DFT results

At the r²SCAN level, a BaAu2O4(001) slab in I41/a, No. 88 (a half layer of O termination above 2 Au) shows a vacuum work function of 6.5 eV.

According to r²SCAN, a Pd3As(100) slab in I-4, No. 82 (Pd termination above As) has a vacuum work function of 4.8 eV.